Calculations on a film with its surfaces parallel to the (100) planes of La$_2$NBi (about 7 Å thick, with In for the outermost La) with DFT (PBEsol) yield a mean NN distance of 2.459 Å, a z$_{max}$ − z$_{min}$ of the atomic positions of 5.032 Å and a substituent–host nearest-neighbor distance in the film of 2.313 Å.

With r2SCAN+SOC, we obtain for Sc$_4$HfN$_4$ (R-3m) a DOS within ~0.4 eV of E$_F$ of 0.351 states/eV per atom.

With r2SCAN meta-GGA, we obtain for phosphorus incorporated on the nitrogen sublattice in Sr$_4$In$_2$N (I4$_1$/amd) (1 in 4) a cell length a of 5.359 Å, a cell length c of 31.00 Å, a mean distance between the dopant and its 6 nearest neighbours of 2.840 Å and a ΔV$_{atom}$/V$_{atom}$ of 5.789 %.

Calculations on Ba$_4$N$_2$HBr (11-20) (R-3m) (4.0 Å film) with HSE06 hybrid DFT yield a calculated smallest direct gap of 1.656 eV.

Calculations on CeCoGe (100) (P4/nmm) (4.1 Å film) with DFT (PBEsol) (remark: doubtful) yield a mean NN distance of 2.176 Å and a minimum distance between any two atoms of 2.092 Å.

Calculations on HfSc$_2$Pt$_2$Ag$_3$ (Amm2) with AM05 yield a calculated band gap of 0.00 eV.

Calculations on cobalt incorporated on the palladium sublattice in PdZn$_7$ (Fm-3m) (1 in 4) with MS1 (remark: doubtful) yield a DOS within ~0.4 eV of E$_F$ of 0.231 states/eV per atom.

Calculations on MnNiCu$_2$ (100) (I4/mmm) (3.5 Å film) with HSE12s (remark: doubtful: it includes the strain energy of another functional's geometry) yield a specific surface energy of 1.27 J m⁻².

With DFT (PBEsol), we obtain for H$_8$N$_2$ClF (F-43m) a mean atomic volume of 7.5 Å³ per atom.

Calculations on a neutral vacancy on the tantalum sublattice in Hf$_2$TaAu (P4/mmm) (32-atom cell) with r2SCAN meta-GGA yield an average outward relaxation of the first-neighbor shell around the defect of -0.141 Å and a maximum host-atom displacement Δr$_{max}$ of 0.213 Å.

Calculations on germanium incorporated on the arsenic sublattice (site 3 of 3) in In$_4$GaAs$_3$Sb$_2$ (R3m) (1 in 12) with r2SCAN meta-GGA yield a calculated energy gap between occupied and unoccupied states of 0.000 eV.

With HISS, we obtain for NbW$_2$Mo$_3$ (010) (Cmmm) (14.2 Å film) a calculated band gap of 0.00 eV.

With DFT (PBEsol), we obtain for In$_2$Al$_2$GaAs$_4$Sb (Imm2) a heat of formation of -0.25 eV per atom.

With r2SCAN meta-GGA, we obtain for scandium incorporated on the cobalt sublattice in TlCoF$_6$ (R-3) (1 in 4) (remark: doubtful: the cell's symmetry or starting geometry may have kept it from a lower structure) a substitutional energy of -9.18 eV.

With DFT (PBEsol), we obtain for CaCo$_2$Sn$_2$ (100) (I4/mmm) (4.2 Å film) a vacuum work function of 4.03 eV.

With PET-OMAD-S (machine-learned potential), we obtain for tantalum phosphide (P2$_1$/m) a mean atomic volume of 15.0 Å³ per atom.

With HISS, we obtain for AgCl (R3m) a calculated band gap of 3.34 eV. Measurements on AgCl (Fm-3m) find a band gap of 3.28 eV.

Calculations on HfTi$_2$CrC$_4$ (010) (C2/m) (7.7 Å film) with HSE06 hybrid DFT yield a net magnetization of 0.17 Bohr magnetons per atom.

With r2SCAN meta-GGA, we obtain for CuMnTe2 (P-4m2) a DOS within ~0.4 eV of E$_F$ of 0.454 states/eV per atom, a spin polarization near E$_F$ of 64.78 % and a largest local magnetic moment (spin contribution) of 4.301 μ_B.

Calculations on Ru3CuAl8 (Immm) with r2SCAN meta-GGA yield a DOS within ~0.4 eV of E$_F$ of 0.228 states/eV per atom.

With r2SCAN meta-GGA, we obtain for Sr$_2$FeAuO$_6$ (R-3) (remark: not the ground state) a net magnetization of 0.50 Bohr magnetons per atom.

Calculations on indium bismuthide (11-20) (P-6m2) (8.6 Å film) with r2SCAN meta-GGA yield a specific surface energy of 0.29 J m⁻².

With HSE03, we obtain for V$_8$Cr (100) (I4/mmm) (13.3 Å film) a calculated band gap of 0.00 eV.

With r2SCAN meta-GGA, we obtain for the (101) surface of Ti2Ag (I4/mmm) (5.6 Å film) a mean NN distance of 2.755 Å, a geometric slab thickness excluding atomic radii of 4.297 Å and a minimum distance between any two atoms of 2.675 Å.

Calculations on MgCdS$_2$ (P-4m2) with r2SCAN meta-GGA yield a calculated width of the largest electronic gap close to E$_F$ of 2.634 eV and a calculated energy gap between occupied and unoccupied states of 2.634 eV.

With r2SCAN meta-GGA, we obtain for a neutral vacancy on the manganese sublattice in MnCo$_3$Se$_4$ (P-43m) (32-atom cell) a DOS within ~0.4 eV of E$_F$ of 0.588 states/eV per atom, a spin polarization near E$_F$ of 15.20 %, a net spin magnetization integrated over the cell of 46.72 μ_B and a largest local magnetic moment (spin contribution) of 4.160 μ_B.

With r2SCAN meta-GGA, we obtain for a neutral Ga vacancy (site 5 of 5) in InGa5AlSb7 (Cm) (42-atom cell) (remark: doubtful) a net spin magnetization integrated over the cell of 0.947 μ_B.

With DFT (PBEsol), we obtain for Cd substituting for Mg in Mg4Co (I4/m) (1 in 20) a DOS within ~0.4 eV of E$_F$ of 0.552 states/eV per atom.

Calculations on a neutral vacancy on the nitrogen sublattice in Mg$_6$In$_2$N (P4/mmm) (36-atom cell) with DFT-LDA yield a DOS within ~0.4 eV of E$_F$ of 0.357 states/eV per atom.

Calculations on lead incorporated on the gallium sublattice in GaSn$_2$Sb (I-42d) (1 in 8) with BEEF-vdW (remark: doubtful: it includes the strain energy of another functional's geometry) yield a substitutional energy of 0.63 eV.

Calculations on the (101) surface of KRh2P2 (I4/mmm) (3.7 Å film) with HSE06 hybrid DFT (remark: doubtful: it includes the strain energy of another functional's geometry) yield a specific surface energy of 1.02 J m⁻².

Calculations on InGa$_3$Al$_2$As$_6$ (100) (C2) (12.1 Å film) with HISS+SOC yield a calculated smallest direct gap of 1.808 eV.